Calculated properties

Within GGA-PBEsol, the band of the symmetric C-H stretch of CH3 bonded to Si (3 modes per cell) at the reacting site after the step SiMe3Cl → SiMe3* + Cl* on pristine Si(100) in the p(2×2) asymmetric-dimer structure (1.2 nm² supercell) (remark: the product may have lower forms) is found to have a mean length of the bonds involved in the stretch of 1.105 Å.
Within rev-vdW-DF2, the band of the antisymmetric Si-O stretch of O bonded to two Si (one mode per cell) at the reacting site after the step O-H* + SiPh(OMe)3 → O-SiPh(OMe)2* + MeOH on low-cristobalite SiO$_{2}$(101) (single-silanol coverage: 4.9 nm⁻²) (1.6 nm² supercell) (remark: the product may have lower forms) is found to have a mean length of the bonds involved in the stretch of 1.626 Å.
Within rev-vdW-DF2, the band of the symmetric Si-C stretch of CH3 bonded to Si (mixed with the skeletal bend at Si bonded to two C, N and O; one mode per cell) at the reacting site after the step O-H* + SiMe2(NMe2)2 → O-SiMe2(NMe2)* + HNMe2 on hydroxyl-covered (0001) face of alpha-Al$_{2}$O$_{3}$ with 15.3 bridged OH groups/nm² (1.4 nm² supercell) (remark: the product may have lower forms) is found to have a mean length of the bonds involved in the stretch of 1.885 Å.
The band of the Hf-F stretch of F bonded to Hf (6 modes per cell) on fluorinated monoclinic HfO2(-111), with 18.3 F per nm² (1.3 nm² supercell) was studied in GGA-PBEsol, where its mean length of the bonds involved in the stretch equals 1.890 Å.
The band of the C-C stretch of CH3 bonded to C (mixed with the wag of CH2 bonded to C and Si; one mode per cell) at the reacting site after the step N-H* + Si(nPr)Cl3 → N-Si(nPr)Cl2* + HCl on β-Si3N4(0001) with 6.0 NH2 and 6.0 NH per nm² (1.5 nm² cell) was studied in GGA-PBEsol (remark: the product may have lower forms), where its mean length of the bonds involved in the stretch equals 1.522 Å.
Within rev-vdW-DF2, the band of the Si-H stretch of SiH bonded to two Ge (one mode per cell) at the reacting site after the step H* + H* → H2(g) (with both atoms from the first of two neighbouring top atoms that aren't dimerised (SiH-H and SiH-H); each site atom also has an outer H) on H-covered Ge(001)-2×1, with its top layer of Si (2.6 nm² supercell) (remark: the product may have lower forms) is found to have a mean length of the bonds involved in the stretch of 1.506 Å.